Simulation summary

1. orthorhombic Y4IrGe3 (space group Pmm2): r²SCAN ρλ figure of merit along the worst transport axis 59.0 ×10⁻¹⁶ Ω m²
2. orthorhombic BaAu2Zn4 (space group Pnma): r²SCAN ρλ figure of merit along the worst transport axis 39.7 ×10⁻¹⁶ Ω m²
3. LaSc2Cu2Ga2 (space group R-3m): r²SCAN ρλ figure of merit along the worst transport axis 37.8 ×10⁻¹⁶ Ω m²
4. tetragonal Y2Ni4As3P (space group P-4m2): r²SCAN ρλ figure of merit along the worst transport axis 35.2 ×10⁻¹⁶ Ω m²
5. hexagonal Ta5Ga3B (space group P6_3/mcm): r²SCAN ρλ figure of merit along the worst transport axis 34.8 ×10⁻¹⁶ Ω m²
6. tetragonal Hf4CuZn3 (space group P4/mmm): r²SCAN ρλ figure of merit along the worst transport axis 63.4 ×10⁻¹⁶ Ω m²
7. orthorhombic La5PdSn2 (space group Pbam): r²SCAN ρλ figure of merit along the worst transport axis 84.1 ×10⁻¹⁶ Ω m²
8. orthorhombic Ba2Bi3 (space group Pnna): r2SCAN+rVV10 ρλ figure of merit along the worst transport axis 172 ×10⁻¹⁶ Ω m²
9. Ni2TeO6 (space group P42/mnm): r2SCAN+U ρλ figure of merit along the worst transport axis 89.0 ×10⁻¹⁶ Ω m², charge-current spin polarization P_j 100 %
10. Mg4Ag5Ga2 (space group P2/m): r²SCAN ρλ figure of merit along the worst transport axis 18.1 ×10⁻¹⁶ Ω m²
11. orthorhombic Ca7Pt2Ag2 (space group Imm2): r²SCAN ρλ figure of merit along the worst transport axis 25.1 ×10⁻¹⁶ Ω m²
12. orthorhombic Mg3Au4Zn4 (space group Immm): r²SCAN ρλ figure of merit along the worst transport axis 13.7 ×10⁻¹⁶ Ω m²
13. hexagonal PaCoGeH (space group P-6m2): r²SCAN ρλ figure of merit along the worst transport axis 43.1 ×10⁻¹⁶ Ω m²
14. tetragonal YZr4Co5 (space group P4/mmm): r²SCAN ρλ figure of merit along the worst transport axis 23.1 ×10⁻¹⁶ Ω m², charge-current spin polarization P_j 56 %
15. monoclinic HfZr4Rh (space group C2/m): r²SCAN ρλ figure of merit along the worst transport axis 29.4 ×10⁻¹⁶ Ω m²
16. tetragonal Ca2IrCuN (space group P4/mmm): r²SCAN ρλ figure of merit along the worst transport axis 34.2 ×10⁻¹⁶ Ω m²
17. monoclinic Y6CoPd2 (space group P2_1/c): r²SCAN ρλ figure of merit along the worst transport axis 35.2 ×10⁻¹⁶ Ω m²
18. trigonal YCu8Zn3 (space group P3m1): r²SCAN ρλ figure of merit along the worst transport axis 22.0 ×10⁻¹⁶ Ω m²
19. CaAuInAl (space group Amm2): r²SCAN ρλ figure of merit along the worst transport axis 33.3 ×10⁻¹⁶ Ω m²
20. tetragonal Fe4Ni4Rh5 (space group I4/m): r²SCAN ρλ figure of merit along the worst transport axis 18.7 ×10⁻¹⁶ Ω m², charge-current spin polarization P_j 54 %
21. MgPdAl3 (space group Pnma): r²SCAN ρλ figure of merit along the worst transport axis 25.7 ×10⁻¹⁶ Ω m²
22. tetragonal Ag2MnAlSe4 (space group I-4): r2SCAN+rVV10 ρλ figure of merit along the worst transport axis 51.5 ×10⁻¹⁶ Ω m², charge-current spin polarization P_j 100 %
23. monoclinic Ba3Ag2Si4 (space group C2/m): r²SCAN ρλ figure of merit along the worst transport axis 83.0 ×10⁻¹⁶ Ω m², charge-current spin polarization P_j -1 %
24. tetragonal LaYPd5Si2 (space group P4/mmm): r²SCAN ρλ figure of merit along the worst transport axis 26.3 ×10⁻¹⁶ Ω m²
25. La2MgIn (space group Pmmm): r²SCAN ρλ figure of merit along the worst transport axis 24.8 ×10⁻¹⁶ Ω m²
26. tetragonal La5SnSe4 (space group I4/m): r2SCAN+rVV10 ρλ figure of merit along the worst transport axis 22.6 ×10⁻¹⁶ Ω m²
27. tetragonal LaZn11 (space group I4_1/amd): r²SCAN ρλ figure of merit along the worst transport axis 25.5 ×10⁻¹⁶ Ω m²
28. rhombohedral Ce6PuO12 (space group R-3): r2SCAN+U ρλ figure of merit along the worst transport axis 116 ×10⁻¹⁶ Ω m², charge-current spin polarization P_j 100 %
29. orthorhombic Hf3GeN (space group Cmcm): r²SCAN ρλ figure of merit along the worst transport axis 32.1 ×10⁻¹⁶ Ω m²
30. Zr2TaRu5Si2 (space group P4/mbm): r²SCAN ρλ figure of merit along the worst transport axis 265 ×10⁻¹⁶ Ω m²
31. Sr8Cu2Au (space group C2/m): r²SCAN ρλ figure of merit along the worst transport axis 39.5 ×10⁻¹⁶ Ω m²
32. tetragonal Hf2FeRu (space group P4/mmm): r²SCAN ρλ figure of merit along the worst transport axis 25.6 ×10⁻¹⁶ Ω m²